DFT results

compound	symmetry	case	theory	result	lab value
ZrPt2S2Se4	P3m1	-	r²SCAN+rVV10	D(E) averaged from about 0.2 eV below to about 0.2 eV above EF 0.113 states/eV per atom	-
Co3CuO	Pm-3m	-	r²SCAN	net spin moment 0.9 μB per atom	-
Bi2O2S	Pnnm	-	N12	electron band mass 0.20 m_e	-
Ti2Nb2NiAl7	Imm2	-	GGA-PBEsol	V/N 15 A^3/atom	-
Mo2SSe3	P3m1	-	PET-OMat-S+D3(BJ) (machine-learned potential)	min. optical phonon freq. at Γ (imag. as negative) 26.12 1/cm	-
Ir5Ni4	I4/mmm	-	SevenNet-l3i5 (machine-learned potential)	ΔHf 0.0 eV per atom	-
Nb3Ru5Ni4	Pmmm	-	r²SCAN	V/N 13 A^3/atom	-
C8H4As2	P21/c	-	r²SCAN+D4	calculated E_gap 1.6 eV	-
Rh6Pt	C2/m	uniaxial [010] strain of +1.6%	OFR2	calculated E_gap 0.0 eV	-
CaZn3Se3Te	R3m	-	GGA-PBEsol	min. optical phonon freq. at Γ (imag. as negative) 12.18 1/cm	-
Ca2NiPdO6	R3	-	HSE	length of lattice vector a 5.225 Å; lattice parameter c 14.97 Å; crystal density 4.803 g/cm^3; average nearest-neighbor distance ⟨dNN⟩ 1.960 Å	-
lead carbonate	R32	constrained to the BaCO3 lattice	GGA-PBEsol	calculated lowest direct bandgap 2.986 eV	unstrained PbCO3 (Pnma): band gap 4.4 eV
cesium cyanide	Pmmn	-	DD-r²SCANH	calculated E_gap 9.2 eV	-
Pd4NiAgSn2	Pmmm	-	HSE	ΔHf -0.4 eV per atom	-
Cr2O	Pbcn	constrained to the Cr2N lattice	GGA-PBEsol	average nearest-neighbor distance ⟨dNN⟩ 1.863 Å; ⟨dNN⟩ (O site, 6-fold coordination) 1.926 Å	-
Mn2GeBr6	P-31m	-	r²SCAN+rVV10	bulk modulus B0 21 GPa	-